Ti3V2O9 (C2/c) was studied in r²SCAN+U, where its electron effective mass along c equals 2.2 m0 and its electron effective mass along the b axis equals 4.5 m0.

Within r²SCAN+rVV10, C16H17N (P2_1) is found to have an effective electron mass at 4° to the a direction of 2.1 m0, an electron effective mass along the b axis of 2.4 m0 and an electron effective mass along a direction 4° from the reciprocal axis c* of 5.8 m0.